Calculated properties

[r2SCAN+SOC] LaCuZnGa2(100) (space group I-4m2, No. 119), 6.4-Å-thick slab: work function = 3.74 eV
[HISS] Hf3ZrGaSi (space group C2, No. 5): calculated band gap = 0.00 eV
[HISS] SrMg2Rh(11-20) (space group R3m, No. 160), 9.2-Å-thick slab: work function = 3.15 eV
[HSE06] Bi3O5 (space group P-1, No. 2), tin substituting for bismuth (site 1 of 4), 1 out of 12: lattice constant a = 5.785 Å, lattice constant b = 6.634 Å, lattice constant c = 7.915 Å, mean distance from the doped site to its 6 nearest neighbours = 2.071 Å, change in volume per atom = -2.933 %
[r2SCAN] CdZn2O3 (space group I4/mmm), (110) surface, 6.7 Å film: electron affinity = 4.22 eV
[HISS] Hf3Zr4TiN8 (space group R-3m, No. 166), boron substituting for nitrogen (next to 3 Hf and 3 Zr), 1 out of 16: density of states within about 0.4 eV of the Fermi level = 0.270 states/eV per atom
[LDA] ScBiS3 (space group P21/m, No. 11), phosphorus substituting for sulfur (next to 3 Bi), 1 out of 24 (remark: doubtful: it includes the strain energy of another functional's geometry): substitution energy = 2.25 eV
[PBEsol] orthorhombic CaZrO3 (space group Pnma), Ti substituting for Ca, 1 in 8: net spin moment of the cell = 1.949 μB, largest spin moment on one atom = 1.150 μB